{"formula": "hydroxylated (101) surface of α-cristobalite SiO2, 4.9 OH nm⁻², all single silanols", "case": "reaction O-Hf(MeCp)2(OMe)* + H2S → O-Hf(MeCp)2(SH)* + MeOH (co-reactant's ligand exchange; following O-H* + Hf(MeCp)2Me(OMe) → O-Hf(MeCp)2(OMe)* + CH4; the grafted Hf is bonded to one O of the surface), 1.63 nm² slab cell", "xc": "HSE06-D3(BJ)//r²SCAN+rVV10", "remark": "r2SCAN+rVV10 missed its lab check on barriers; a higher saddle may lie on the way", "activation barrier (from the adsorbed state) [eV]": 1.15, "transition-state energy (relative to the separated reactants) [eV]": 0.64, "reverse barrier (from the adsorbed products) [eV]": 1.20, "overall barrier (largest rise from any state to a later one, desorption included) [eV]": 1.15}
{"formula": "F-terminated Si(100)-(2×1) (one F per dimer atom)", "case": "etch step (*O)(*Si)(*SiF)SiF + HF(g) → (*O)(*Si)SiF2 + *SiHF (HF breaking the Si-Si dimer bond; O inserted in one of its back bonds), periodic slab with a lateral area of 1.18 nm²", "xc": "HSE06-D3(BJ)//r²SCAN+rVV10 with a CCSD(T) cluster correction", "remark": "r2SCAN+rVV10 missed its lab check on barriers", "activation barrier (from the adsorbed state) [eV]": 1.80, "transition-state energy (relative to the separated reactants) [eV]": 1.52, "reverse barrier [eV]": 3.51}
{"formula": "β-Si3N4(0001) (surface coverage per nm²: 6.0 Cl, 6.0 NH)", "case": "reaction Cl* + BuSH → SBu* + HCl (BuSH = butanethiol), lateral cell area: 1.50 nm²", "xc": "r²SCAN+rVV10", "remark": "this method missed its lab check on barriers", "activation barrier (from the adsorbed state) [eV]": 1.91, "transition-state energy (relative to the separated reactants) [eV]": 1.54}
{"formula": "hydroxylated α-Al2O3 substrate, (0001) face, bridging OH site density 15.3 nm⁻²", "case": "reaction O-H* + (O)2AlEt* → (O)3Al* + C2H6 (later ligand exchange; following O-H* + AlEt3 → O-AlEt2* + C2H6 and then O-H* + O-AlEt2* → (O)2AlEt* + C2H6; the grafted Al is bonded to one Al, two O and one OH of the surface), 1.37 nm² slab cell", "xc": "RPBE//r²SCAN+rVV10", "remark": "r2SCAN+rVV10 missed its lab check on barriers", "activation barrier [eV]": 2.16}
{"formula": "clean (110) facet of Mo", "case": "reaction C4H9S* → C4H9* + S* at a full inhibitor layer of butanethiol (bound by BuSH → C4H9S* + ½ H2; 5.9 per nm²), lateral cell area: 1.54 nm²", "xc": "rev-vdW-DF2//r²SCAN+rVV10", "remark": "r2SCAN+rVV10 missed its lab check on layers' densities and losses; a structure isn't fully relaxed", "activation barrier [eV]": 0.77}
{"formula": "Si0.5Ge0.5(100)-(2×1), with one H on each dimer atom", "case": "etch step (*Ge)(*Si)Si(OH)2 + H2O(g) → (*Si)Si(OH)3 + *GeH (H2O breaking the Si-Ge back bond; once the site has reacted with 1 H2O), at the Si that starts bonded to O at 1.64, O at 1.65, Si at 2.36 and Ge at 2.40 Å, whose 2.40 Å bond breaks, 1.22 nm² cell", "xc": "RPBE//r²SCAN+rVV10", "remark": "r2SCAN+rVV10 missed its lab check on barriers; one random arrangement of the alloy", "activation barrier (from the adsorbed state) [eV]": 1.31, "transition-state energy (relative to the separated reactants) [eV]": 1.11, "reverse barrier [eV]": 1.17}
{"formula": "bare amorphous HfO2", "case": "reaction SiMe3(NMe2) → SiMe3* + NMe2* (SiMe3(NMe2) = (dimethylamino)trimethylsilane), 1.19 nm² cell", "xc": "HSE06-D3(BJ)//r²SCAN+rVV10", "remark": "r2SCAN+rVV10 missed its lab check on barriers; a lower path may exist; one patch of a glass that a learned potential made", "activation barrier (from the adsorbed state) [eV]": 0.80, "transition-state energy (relative to the separated reactants) [eV]": -1.14}
{"formula": "bare Cu(111)", "case": "reaction OctPO3H2 → C8H18O3P* + H* (by O-H scission; OctPO3H2 = octylphosphonic acid), 1.48 nm² cell", "xc": "RPBE//r²SCAN+rVV10", "remark": "r2SCAN+rVV10 missed its lab check on barriers; crowded by its periodic images", "activation barrier (from the adsorbed state) [eV]": 1.01, "transition-state energy (relative to the separated reactants) [eV]": 1.55}
{"formula": "clean AlN(11-20) surface", "case": "reaction Be (adatom) + Al (top layer) → Be (top layer) + Al (adatom) (an adatom's exchange into the top layer), 1.07 nm² slab cell", "xc": "RPBE//r²SCAN+rVV10", "remark": "not checked against measurements", "activation barrier [eV]": 1.04, "reverse barrier [eV]": 1.69}
{"formula": "a-TiO2 slab with 4.1 surface OH per nm²", "case": "reaction O-H* + Ru(chd)(CO)3 → O-Ru(CO)3(chd·H)* (Ru(chd)(CO)3 = tricarbonyl(1,3-cyclohexadiene)ruthenium), lateral cell area: 1.46 nm²", "xc": "rev-vdW-DF2//r²SCAN+rVV10", "remark": "r2SCAN+rVV10 missed its lab check on barriers; one patch of a glass that a learned potential made", "activation barrier (from the adsorbed state) [eV]": 0.91, "transition-state energy (relative to the separated reactants) [eV]": 0.11}